When the Ge(OH)F₂-GeH₃ + F⁻ reaction in water (Ge-Ge cleavage, Ge cluster model) (3 extra explicit H2O, [etchant] = 1 M, associative pathway) is calculated with PBE0-D3(BJ)/SMD//B3LYP-D4 (remark: this method missed its lab check), the Gibbs energy change ΔG for forming the prereaction complex from the separated reactants at 25 °C is 27.6 kJ mol⁻¹, the Gibbs energy of the first transition state relative to the separated reactants (Ge-F forms and Ge-O forms, 25 °C) is 95.7 kJ/mol, the ΔG of the first intermediate (adduct) vs. separated reactants at 25 °C is 42.0 kJ mol⁻¹, the ΔG(separated reactants → TS2) for Ge–Ge bond cleavage at 25 °C is 142.6 kJ mol⁻¹, the Gibbs energy of the 2nd intermediate with respect to the infinitely separated reactants at 25 °C (bond ruptured, new group attached to the centre) is 122.2 kJ mol⁻¹ and the Gibbs free energy change at 25 °C from the separated reactants to the third transition state (2 H transfers) is 120.9 kJ mol⁻¹.
When the aqueous cleavage of the Si-N bond of Si(NH2)3-NH2 (a cluster model of silicon nitride) by F⁻ (1 further explicit water, etchant at 1 mol/L, associative path) is calculated with ωB97M-V/C-PCM//B3LYP-D4 (remark: this method missed its lab check; with so few waters the separated reactants lie too high, so the etchant seems too reactive), the Gibbs energy change ΔG for forming the prereaction complex from the separated reactants at 25 °C is 22.3 kJ mol⁻¹, the Gibbs free energy change at 25 °C from the separated reactants to transition state 1 (Si-F bond-forming step) is 46.4 kJ mol⁻¹, the ΔG of the first intermediate (adduct) vs. separated reactants at 25 °C is 27.9 kJ mol⁻¹, the Gibbs free energy change from the isolated reactants to the second transition state (hydrogen transfer) at 25 °C is 37.7 kJ mol⁻¹, the Gibbs free energy change from the separated reactants to the second intermediate, an adduct, at 25 °C is 45.4 kJ mol⁻¹ and the relative Gibbs energy of TS3 (Si-N scission, 25 °C, separated reactants = 0) is 71.1 kJ mol⁻¹.
When the cleavage of the Si–N bond in the silicon nitride model cluster Si(NH₂)F₂-NHSiH₃ by aqueous OH⁻ in the presence of N(CH₃)₄⁺ (explicit solvation by 3 extra waters, 1 molar etchant in preassociated form, associative channel) is calculated with ωB97M-V/SMD//B3LYP-D4 (remark: this method missed its lab check), the Gibbs energy change ΔG for forming the prereaction complex from the separated reactants at 25 °C is 29.5 kJ mol⁻¹, the ΔG of the first intermediate (adduct) vs. separated reactants at 25 °C is -50.1 kJ mol⁻¹, the Gibbs free energy change from the isolated reactants to the second transition state (hydrogen transfer) at 25 °C is 11.0 kJ mol⁻¹, the Gibbs free energy change from the separated reactants to the second intermediate, an adduct, at 25 °C is 5.9 kJ mol⁻¹ and the G(product complex) − G(separated reactants) at 25 °C is -71.7 kJ mol⁻¹.
When H₂F₃⁻ attack in water that opens the Si(OH)₂O(SiH₂O) ring (a cluster mimicking strained SiO₂) at the Si–O bond of Si(OH)₂-O (3 extra explicit H2O, [etchant] = 1 M, associative pathway) is calculated with r2SCAN-D4/SMD//B3LYP-D4 (remark: this method missed its lab check), the Gibbs energy change ΔG for forming the prereaction complex from the separated reactants at 25 °C is -4.9 kJ mol⁻¹, the Gibbs free energy change at 25 °C from the separated reactants to transition state 1 (Si-F bond-forming step) is 13.4 kJ mol⁻¹, the free energy ΔG of the reaction intermediate referenced to infinitely separated reactants (adduct, 25 °C) is -38.1 kJ mol⁻¹ and the G(product complex) − G(separated reactants) at 25 °C is -119.4 kJ mol⁻¹.
We ran r2SCAN-D4/SMD//B3LYP-D4 on attack by H₂O₂, with retention of its O–O bond, that ruptures the Hf–O bond of a HfF₃-OHf(OH)₃ cluster representing HfO₂ in aqueous medium (extra explicit waters: 3, etchant: 1 M, path: new group binds to the metal first) (remark: this method missed its lab check; includes the metal's uptake of water; the metal may hold too few waters; forms with a further bridge, which can be much lower, were left out) and found that its Gibbs energy change ΔG for forming the prereaction complex from the separated reactants at 25 °C is -101.9 kJ mol⁻¹, its Gibbs free energy change at 25 °C from the separated reactants to transition state 1 (Hf-O bond-forming step) is -77.1 kJ mol⁻¹, its Gibbs free energy of the first intermediate (bond intact, new non-water ligand on the metal) relative to the separated reactants at 25 °C is -120.3 kJ mol⁻¹, its Gibbs free energy change from the isolated reactants to the second transition state (hydrogen transfer) at 25 °C is -121.3 kJ mol⁻¹, its G(INT2) − G(separated reactants) at 25 °C (bond intact, new non-aqua ligand on the metal) is -143.2 kJ mol⁻¹ and its ΔG of INT3 vs. separated reactants (bond intact, new ligand other than H2O on the metal, 25 °C) is -138.3 kJ mol⁻¹.
We ran LC-ωPBE-D3(BJ)/SMD//B3LYP-D4 on the reaction of HCl with Ti(OH)₂F–OTi(OH)₃ (model compound for TiO₂) that cleaves the Ti–O linkage in aqueous solution (3 additional explicit water molecules, 1 M preassociated etchant, incoming ligand binds to the metal first) (remark: this method missed its lab check; includes the metal's uptake of water; the metal may hold too few waters; forms with a further bridge, which can be much lower, were left out) and found that its Gibbs energy change ΔG for forming the prereaction complex from the separated reactants at 25 °C is -32.3 kJ mol⁻¹, its Gibbs free energy change at 25 °C from the separated reactants to transition state 1 (Ti-Cl bond-forming step) is 8.6 kJ mol⁻¹, its Gibbs free energy of the intermediate (bond intact, new non-water ligand on the metal) relative to the separated reactants at 25 °C is -28.0 kJ mol⁻¹, its ΔG_TS2 relative to the free reactants (Ti-O breaking, T = 25 °C) is -2.3 kJ mol⁻¹ and its G(product complex) − G(separated reactants) at 25 °C is -13.6 kJ mol⁻¹.
We ran PBE0-D3(BJ)/SMD//B3LYP-D4 on Si nitride Si-N bond cleavage by HF₂⁻ (Si(NH₂)₂(OH)-NHSiH₃ cluster, aqueous phase) (6 extra explicit H2O, [etchant] = 1 M, associative pathway) (remark: this method missed its lab check) and found that its Gibbs energy change ΔG for forming the prereaction complex from the separated reactants at 25 °C is -2.9 kJ mol⁻¹, its Gibbs free energy change at 25 °C from the separated reactants to transition state 1 (Si-F bond-forming step) is 20.7 kJ mol⁻¹, its ΔG of the first intermediate (adduct) vs. separated reactants at 25 °C is -31.6 kJ mol⁻¹, its free energy at 25 °C of the second activated complex (3 hydrogen transfers) relative to the sum of the individual reactant free energies is 26.8 kJ mol⁻¹, its Gibbs free energy change from the separated reactants to the second intermediate, an adduct, at 25 °C is 14.9 kJ mol⁻¹ and its relative Gibbs energy of TS3 (Si-N scission, 25 °C, separated reactants = 0) is 21.2 kJ mol⁻¹.
When H₃PO₄ attack on cluster-modeled low-k organosilicate (Si(CH₃)(OH)₂-OSiH₃) in water with Si-O bond rupture (2 extra explicit H2O, [etchant] = 1 M, associative pathway) is calculated with ωB97M-V/SMD//B3LYP-D4 (remark: this method missed its lab check), the Gibbs energy change ΔG for forming the prereaction complex from the separated reactants at 25 °C is 13.7 kJ mol⁻¹, the Gibbs free energy change at 25 °C from the separated reactants to transition state 1 (Si-O bond-forming step) is 64.1 kJ mol⁻¹, the free energy ΔG of the reaction intermediate referenced to infinitely separated reactants (adduct, 25 °C) is 54.6 kJ mol⁻¹, the Gibbs free energy ΔG at 25 °C of the second transition state, involving cleavage of the Si–O bond and 3 hydrogen transfers, referenced to infinitely separated reactants is 79.4 kJ mol⁻¹ and the G(product complex) − G(separated reactants) at 25 °C is 20.3 kJ mol⁻¹.